Calculated properties

When an In atom (bonded to 6 O at 2.11 to 2.26 Å) in amorphous indium gallium zinc oxide with an atomic ratio of In:Ga:Zn = 5:1:3 (defect-free, melt-quenched sample 1) is calculated with LAK on r²SCAN geometries (remark: such values missed their lab check, which had only other elements; a learned potential made the glass), the ¹¹⁵In C_Q is 64 MHz.
We ran r²SCAN on an In atom (bonded to 5 O; 3.93 Å from the defect) at interstitial H (charge -1; as H on metal; nearest metals Ga at 1.5 Å, Ga at 2.3 Å, Zn at 2.5 Å, Zn at 3.0 Å and Ga at 3.1 Å) in amorphous indium gallium zinc oxide with an atomic ratio of In:Ga:Zn = 1:1:4 (remark: such values missed their lab check, which had only other elements; a learned potential made the glass; usually not the lowest form at this charge) and found that its ¹¹⁵In C_Q is 61 MHz and its η (EFG) is 0.64.